Computed values

1. monoclinic BeSiN2 (beryllium silicon nitride) (No. 8): HSE06 formation energy -1.27 eV per atom
2. trigonal GdBiO3 (gadolinium bismuth oxide) (No. 156): r2SCAN formation energy -2.44 eV per atom
3. tetragonal LiSr4CuO4(CO3)2 (No. 121): r2SCAN density 4.51 g/cm³, energy above competing phases -16 meV/atom, cohesive energy 5.47 eV/atom
4. tetragonal Li5Ni2O2F5 (No. 139): r²SCAN+U largest atomic moment 1.66 μB, magnetisation 0.00 T, lead of parallel spins over the best other order -80 meV per magnetic atom
5. rhombohedral CoFeO3 (cobalt iron oxide) (No. 161): a study of an altermagnet's splitting in HSE06 (with PBE+U's k-mesh correction) mean altermagnetic splitting in HSE06 0.031 eV
6. orthorhombic Cu3N2I3 (No. 51): r2SCAN density 4.80 g/cm³, energy above competing phases 20 meV/atom, cohesive energy 3.27 eV/atom
7. rhombohedral Mg2Cr4SeS7 (No. 160): r2SCAN largest atomic moment 2.82 μB, magnetisation 0.52 T, lead of parallel spins over the best other order 10 meV per magnetic atom
8. orthorhombic Ca-Sn compound CaSn (No. 63): r2SCAN density 4.35 g/cm³, energy above competing phases -44 meV/atom, cohesive energy 3.42 eV/atom, states at Fermi level 0.41 per eV per atom